Calculated properties

| Formula | System | Method | Remark | Result |
|---|---|---|---|---|
| α-cristobalite SiO2(101) surface with 4.9 single silanol groups/nm² | reaction Sn-O-H* + TiCl4 → Sn-O-TiCl3* + HCl (next cycle's ligand exchange; following O-H* + SnCl4 → O-SnCl3* + HCl and then O-SnCl3* + H2O → O-SnCl2(OH)* + HCl and then O-SnCl2(OH)* + H2O → O-SnCl(OH)2* + HCl and then O-SnCl(OH)2* + H2O → O-Sn(OH)3* + HCl; the grafted Sn is bonded to one O and one OH of the surface), simulation box cross-sectional area: 1.63 nm2 | r2SCAN+rVV10 | not checked against measurements; the starting surface has a lower form | E(pre-reaction complex) − E(surface) − E(gas-phase reactant) -1.21 eV; net energy change from isolated reactants to isolated products -0.24 eV; E_rxn at the preferred site among those considered (non-interacting reactants to non-interacting products) -0.44 eV; energy of the adsorbed products relative to the separated reactants, prior to desorption -0.69 eV; E_des of the gas-phase product 0.45 eV |
| 4H-SiC | Ag on the Si site, 4H polytype, charge +1, spin 1, on the hexagonal site of Si, about C1 symmetry, nucleus: Si with 4 C at 1.85 to 1.88 Å, 1.85 Å from the atom with the most spin | PBEsol on HSE06 geometries | - | Voronoi spin population of the atom 0.012 electrons |